First-principles data

MACE-MPA-0 (machine-learned potential) run on Y2C3N6 (No. 167) finished: formation enthalpy = -0.90 eV atom⁻¹